Calculated properties

Formula, Symmetry, System, experimental value, Functional, Result
orthorhombic NaAs, Immm, -, "NaAs (P212121): formation enthalpy -96.2 kJ/mol, or -0.499 eV/atom (single crystal, 298.15 K)", r2SCAN meta-GGA, heat of formation -0.35 eV atom⁻¹
Ta3Ge2, P4/mbm, -, -, r2SCAN meta-GGA, ρ_0λ 15.4 10⁻¹⁶ Ω m²; ρ × λ (best axis) 13.3 10⁻¹⁶ Ω m²; ρ_0λ along the worst transport axis 22.2 10⁻¹⁶ Ω m²; current spin polarisation (positive for majority spin) 0.00 %
orthorhombic TiGe₇O₁₆, Cmmm, temperature: 300, -, "Boltzmann equation in PET-MAD, on a structure that the potential relaxed and DFT didn't", "four-phonon scattering fraction for heat-carrying phonons at 300 K (BTE, MLIP) 3.0 %; Λ_50 at 300 K (phonon BTE, MLIP) 58.0 nm; MLIP lattice thermal conductivity in the a direction at 300 K from the phonon BTE 24.56 W m⁻¹ K⁻¹; lattice thermal conductivity κ_b at 300 K from BTE calculations with an ML potential 25.41 W m⁻¹ K⁻¹; κ_L,c(300 K) from MLIP + phonon BTE 31.88 W m⁻¹ K⁻¹"
orthorhombic BeIBr, Pna2₁, -, -, HSE06+D3, computed minimum vertical gap between the valence and conduction bands 5.47 eV; density 4.04 g cm⁻³; decomposition energy (negative if stable) 20 meV per atom